Simulation summary

When the reaction Al(N(CH3)2)I* → AlI* + N(CH3)2* on Al/Cu-terminated θ-CuAl2(101) is calculated with r2SCAN+rVV10//rev-vdW-DF2 (remark: this method puts whole depositions too far uphill), the reaction energy (each species adsorbed separately) is 0.11 eV.

We ran optB88-vdW//rev-vdW-DF2 on the HCl* → Cl* + H* step on Si-terminated PtSi(011) (axis convention b < a < c) carrying a preadsorbed platinum density of 7.6 per nm² (in-plane cell area 1.58 nm²) (remark: not checked against measurements; an adsorbed state may be short-lived; the surface itself rearranges; the layer rearranges into a lower form than its reference; the layer has a lower arrangement that the search missed) and found that its reaction energy (each species adsorbed separately) is -1.50 eV.

We ran RPBE//rev-vdW-DF2 on the SiH2Cl–H bond-breaking step SiH3Cl* → SiH2Cl* + H* on Si-terminated Mo3Si(110) with 3.7 N(CH3)2 nm⁻² preadsorbed (in-plane cell area 1.35 nm²) (remark: not checked against measurements; an adsorbed state may be short-lived; the layer rearranges into a higher form than its reference, and a lower one may exist; the search may have missed a lower arrangement of the layer) and found that its reaction energy (each species adsorbed separately) is 0.16 eV.

We ran r2SCAN on r2SCAN+rVV10 geometries on the reaction Si-C + CH3OH → Si-OCH3 + H-C of one molecule with one Si-C bond in amorphous silicon oxycarbide with 9% C and no H (modelled as Si42C10O64) (mean over 3 typical bonds) (remark: the same calculation in r2SCAN+rVV10 missed its lab check on reaction energies; the glass is a bond-switching model) and found that its reaction energy (from the free gas and the empty glass, negative if favourable) is 1.08 eV.

We ran rev-vdW-DF2 on the reaction Ir(CH2CHCHCH2)* → Ir* + CH2CHCHCH2* on Ir(100) (remark: this method puts whole depositions too far uphill) and found that its reaction energy (each species adsorbed separately) is -0.03 eV.

We ran PBE0-D3(BJ) on r2SCAN+rVV10 geometries on the reaction La-O + NH3 → La-NH2 + H-O of one molecule with one La-O bond in a-La2Hf2O7 (at one typical 2.55 Å bond of the attacked LaO8 unit, leaving-group O attached to 1 Hf and 3 La, its other bonds at 90°, 102° and 103° to this one) (remark: the same calculation in r2SCAN+rVV10 missed its lab check on reaction energies; a learned potential made the glass; other bonds change too; the search is unsure in glasses with a metal; the energy may include a settling of the glass) and found that its reaction energy (from the free gas and the empty glass, negative if favourable) is 1.30 eV.

We ran optB88-vdW//rev-vdW-DF2 on CH3CH2OH* → CH3CHOH* + H* on Rh(111) precovered with 3.0 PF3/nm² (in-plane cell area 1.01 nm²) (remark: not checked against measurements) and found that its reaction energy (each species adsorbed separately) is -0.08 eV.

We ran rev-vdW-DF2//r2SCAN+rVV10 on the reaction O-H* + Y(MeCp)3 → O-Y(MeCp)2* + MeCpH (first ligand exchange) on hydroxylated α-phase Al2O3(0001) at 15.3 bridging OH per nm² (in-plane supercell area of 1.37 nm²) (remark: not checked against measurements) and found that its reaction energy (from the separated reactants to the separated products) is -0.02 eV, its reaction energy (from the separated reactants to the separated products, at the best site found) is -0.57 eV, its reaction energy (from the separated reactants to the adsorbed products, before desorption) is -0.48 eV and its desorption energy of the gaseous product is 0.46 eV.